ordered Ga0.5AlIn0.5O3 in #8, +1% (001) biaxial strain / DFT (PBE) / unit-cell edge length a 12.38 Å / unit-cell edge length b 3.085 Å / c lattice constant 6.017 Å / mass density 5.012 g/cm³ / average nearest-neighbor distance ⟨dNN⟩ 1.894 Å / min. Al–1NN distance 1.794 Å